Within transition-state theory on r²SCAN-D4//PBE0-D3(BJ), the gas-phase reaction Ga(OEt)3 + H2S → Ga(OEt)2(SH) + EtOH (remark: not checked against measurements; the saddle lies below the separated products; the reactants first form a complex; the barrier from the reactants' complex may be much higher) is found to have a log10 of the pseudo-first-order rate coefficient (s⁻¹) at 200 °C under 100 Pa of the co-reactant of 5.8, a log10 of the pseudo-first-order rate coefficient (s⁻¹) at 300 °C under 100 Pa of the co-reactant of 5.2 and a log10 of the pseudo-first-order rate coefficient (s⁻¹) at 400 °C under 100 Pa of the co-reactant of 4.8. Within transition-state theory on ωB97M(2)//PBE0-D3(BJ), the gas-phase reaction WO2I2 + H2 → WO2HI + HI (remark: not checked against measurements) is found to have a log10 of the pseudo-first-order rate coefficient (s⁻¹) at 200 °C under 100 Pa of the co-reactant of -12.8, a log10 of the pseudo-first-order rate coefficient (s⁻¹) at 300 °C under 100 Pa of the co-reactant of -9.9 and a log10 of the pseudo-first-order rate coefficient (s⁻¹) at 400 °C under 100 Pa of the co-reactant of -7.8. the gas-phase reaction TiMe4 + H2O → TiMe3(OH) + CH4 was studied in transition-state theory on ωB97M-V//PBE0-D3(BJ) (remark: not checked against measurements; the barrier from the reactants' complex may be much higher), where its log10 of the pseudo-first-order rate coefficient (s⁻¹) at 200 °C under 100 Pa of the co-reactant equals 0.7, its log10 of the pseudo-first-order rate coefficient (s⁻¹) at 300 °C under 100 Pa of the co-reactant equals 1.1 and its log10 of the pseudo-first-order rate coefficient (s⁻¹) at 400 °C under 100 Pa of the co-reactant equals 1.4. the gas-phase reaction AsH2(tBu) + HF → AsH(tBu)F + H2 was studied in transition-state theory on r²SCAN-D4//PBE0-D3(BJ) (remark: not checked against measurements; the barrier from the reactants' complex may be much higher), where its log10 of the pseudo-first-order rate coefficient (s⁻¹) at 200 °C under 100 Pa of the co-reactant equals -17.2, its log10 of the pseudo-first-order rate coefficient (s⁻¹) at 300 °C under 100 Pa of the co-reactant equals -13.7 and its log10 of the pseudo-first-order rate coefficient (s⁻¹) at 400 °C under 100 Pa of the co-reactant equals -11.2. the gas-phase reaction RuF5 + SiH4 → RuHF4 + SiH3F was studied in transition-state theory on ωB97M(2)//PBE0-D3(BJ) (remark: not checked against measurements; the reactants first form a complex; oxidative addition wasn't searched), where its log10 of the pseudo-first-order rate coefficient (s⁻¹) at 300 °C under 100 Pa of the co-reactant equals 6.7 and its log10 of the pseudo-first-order rate coefficient (s⁻¹) at 400 °C under 100 Pa of the co-reactant equals 6.1. the gas-phase reaction Cu(dmap) + H2O → Cu(OH) + Hdmap (dmap: 1-dimethylamino-2-propoxo) was studied in transition-state theory on ωB97M(2)//PBE0-D3(BJ) (remark: not checked against measurements; the saddle lies below the separated products; the reactants first form a complex; the barrier from the reactants' complex may be much higher), where its log10 of the pseudo-first-order rate coefficient (s⁻¹) at 200 °C under 100 Pa of the co-reactant equals 1.6, its log10 of the pseudo-first-order rate coefficient (s⁻¹) at 300 °C under 100 Pa of the co-reactant equals 2.6 and its log10 of the pseudo-first-order rate coefficient (s⁻¹) at 400 °C under 100 Pa of the co-reactant equals 3.4. Within transition-state theory on r²SCAN-D4//PBE0-D3(BJ), the gas-phase reaction MoOF4 + SiH4 → Mo(O)HF3 + SiH3F (remark: not checked against measurements) is found to have a log10 of the pseudo-first-order rate coefficient (s⁻¹) at 200 °C under 100 Pa of the co-reactant of -6.7, a log10 of the pseudo-first-order rate coefficient (s⁻¹) at 300 °C under 100 Pa of the co-reactant of -5.0 and a log10 of the pseudo-first-order rate coefficient (s⁻¹) at 400 °C under 100 Pa of the co-reactant of -3.8. Within transition-state theory on r²SCAN-D4//PBE0-D3(BJ), the gas-phase reaction InEt2(hmds) + NH3 → InEt2(NH2) + SiMe3(NHSiMe3) (hmds: bis(trimethylsilyl)amido) (remark: not checked against measurements; the saddle lies below the separated products; the barrier from the reactants' complex may be much higher) is found to have a log10 of the pseudo-first-order rate coefficient (s⁻¹) at 200 °C under 100 Pa of the co-reactant of 2.0, a log10 of the pseudo-first-order rate coefficient (s⁻¹) at 300 °C under 100 Pa of the co-reactant of 2.0 and a log10 of the pseudo-first-order rate coefficient (s⁻¹) at 400 °C under 100 Pa of the co-reactant of 2.0.